r2SCAN run on V2W3N5 (Cm), Cr_W (site 2 of 3), 1 in 9 finished: lattice parameter a = 7.353 Å, unit-cell parameter b = 2.818 Å, c-axis length = 9.607 Å, doped-site bond distance d_avg, averaged over the 6 nearest neighbours = 2.179 Å, relative change in volume per atom = -0.833 %
PBEsol run on RbSe3 (P-1) (remark: doubtful: it relaxed to a cell whose proportions differ from the given one's by over 8%) finished: electron effective mass = 0.71 m₀
PBEsol run on BaSrTiSnO6 (F-43m) (remark: doubtful) finished: electron effective mass = 3.01 m₀
r2SCAN run on Na5InS4 (P21/m), (100) facet, 13.4 Å film finished: ionization potential = 4.4 eV
HSE06 run on Rb2InBiBr4Cl2 (P1) finished: E_form = -1.3 eV per atom
BEEF-vdW run on Ag4Al7 (C2/m) finished: calculated energy gap = 0.0 eV
r2SCAN run on NbVAl6 (P4/mmm) finished: lattice parameter a = 3.793 Å, c-axis length = 8.406 Å
HSE06 run on AgGa6Sn (P4/mmm) finished: density of states within about 0.4 eV of the Fermi energy = 0.320 states/eV per atom
HSE03 run on B1 zinc(II) oxide, (110) facet, 6.0 Å film finished: ionization potential = 6.0 eV [experiment: ZnO (P63mc): ionisation energy = 7.92 eV]
HSE06 run on Ga8P3As3Sb2 (Amm2), Cd_Ga (next to 4 As), 1 in 16 finished: calculated max. energy gap near E_F = 0.883 eV, calculated E_LUMO − E_HOMO = 0.000 eV
r2SCAN-L run on SnGeSiO6 (P312), (11-20) facet, 7.2 Å film (remark: doubtful: it includes the strain energy of another functional's geometry) finished: E_surf = 1.5 J/m²
r2SCAN+SOC run on D022 vanadium trialuminide, Pd_V, 1 in 9 finished: energy of substitution = 0.2 eV
PBEsol run on CaZn4Al2 (I4/mmm), (101) facet, 4.1 Å film finished: E_surf = 1.0 J/m²
r2SCAN run on MnBiSe2Br, thin (001)-oriented layer, about 13 Å thick, with In for the outermost Bi finished: magnetic moment per atom = 0.8 μB/atom
LDA run on Cu2ZrS3 (P21/m), free-standing 2D crystal, 3 layers finished: calculated lowest direct bandgap = 0.621 eV
PBEsol+DMFT run on BaMnPF (P4/nmm), neutral P_i, 32-atom cell finished: largest paramagnetic-state d-shell local moment at long times = 2.335 Bohr magnetons, max. instantaneous d moment = 2.882 Bohr magnetons